{"compound": "aqueous [Hf(OH)3(H2O)4]⁺ ion", "system": "pent. bipyramidal, mult. = 1", "method": "ωB97M-V/SMD//B3LYP-D4 with no outer waters", "lowest Wiberg bond order from Hf to hydroxide": 0.79, "highest Wiberg bond order from Hf to hydroxide": 0.80, "lowest Wiberg bond order from Hf to water": 0.29, "highest Wiberg bond order from Hf to water": 0.35}